Calculated properties

[a mean-field microkinetic model on RPBE//rev-vdW-DF2 (worse than guessing on published processes)] thermally activated ALD of Ir on the (100) face of iridium by dosing Ir(EtCp)(1,5-COD) and then O3, doses: 10 Pa for 2 s then 100 Pa for 10 s, with 5 s purges, cod: 1,5-cyclooctadiene (remark: this model missed its lab check; the model has no sink for the precursor's carbon, so any that stays limits growth; etching; that may be false, as this functional puts deposition too far uphill; etching may be this functional's error): net Ir GPC at 100 °C = -1500 atoms/nm², net Ir GPC at 200 °C = -1.5e+07 atoms/nm², net Ir GPC at 300 °C = -1.2e+07 atoms/nm², net Ir GPC at 400 °C = -1e+07 atoms/nm²